pristine (100) surface of TiN, reaction Mo(CO)6 → Mo(CO)5* + CO* at a full inhibitor layer of butyltrihydroxysilane (bound by Si(nBu)(OH)3 → SiC4H11O3* + ½ H2; 5.6 per nm²), in-plane cell area 1.78 nm², pressure of the gas 10 Pa; transition-state theory on r2SCAN+rVV10 (remark: not checked against measurements; a structure isn't fully relaxed; a surface atom is drawn up, over an unknown barrier; from a constrained structure, not a true saddle; its electronic state is in doubt; with estimated vibrations); log10 of the prefactor of the reaction from the adsorbed state in s⁻¹ (250 °C) 10.6; log10 of the rate constant of the reaction from the adsorbed state in s⁻¹ (250 °C) -81.9
clean W(110), reaction MoCl5 → MoCl5* (between the inhibitors) at a full inhibitor layer of pinacolborane (bound by HBpin → BC6H12O2* + ½ H2; 2.7 per nm²), in-plane cell area 1.48 nm², pressure of the gas 10 Pa; transition-state theory on r2SCAN+rVV10 (remark: not checked against measurements; each molecule is taken to wait as the bound ion; from a constrained structure, not a true saddle; the adsorbed precursor is ionized, so this holds only at about one per cell; the inhibitors move aside, over an unknown barrier; the top may be a constrained point on the way into the layer; with estimated vibrations); log10 of the prefactor of the reaction from the adsorbed state in s⁻¹ (400 °C) 12.2; log10 of the rate constant of the reaction from the adsorbed state in s⁻¹ (400 °C) 3.7
clean Cu(111), reaction Ru(EtCp)2 → Ru(EtCp)* + EtCp* (Ru(EtCp)2 = bis(ethylcyclopentadienyl)ruthenium) at a full inhibitor layer of 1,2-ethanedithiol (bound by ethanedithiol → C2H5S2* + ½ H2; 6.1 per nm²), less one molecule per cell,, in-plane cell area 1.48 nm², pressure of the gas 10 Pa; transition-state theory on r2SCAN+rVV10 (remark: not checked against measurements; a surface atom is drawn up, over an unknown barrier; from a constrained structure, not a true saddle; the reference layer relaxed to a lower form; with estimated vibrations); log10 of the prefactor of the reaction from the adsorbed state in s⁻¹ (250 °C) 13.9; log10 of the rate constant of the reaction from the adsorbed state in s⁻¹ (250 °C) -20.1